Computed values

compound	symmetry	case	functional	density of states within about 0.4 eV of the Fermi level [states/eV per atom]
A15 Nb3Pt	Pm-3n	Cu substituting for Nb, 1 in 24	DFT (PBEsol)	0.964